With r2SCAN, we obtain for Cu2Cr3NbS8 [P2221, #17] a largest spin magnetic moment in an atom-centered sphere of 2.75 μ_B and an energy of the lowest competing magnetic order relative to the lowest altermagnetic order of -15 meV per magnetic atom. Calculations on Cm6ReO12 [R-3, #148] with r2SCAN yield a largest spin magnetic moment in an atom-centered sphere of 6.29 μ_B.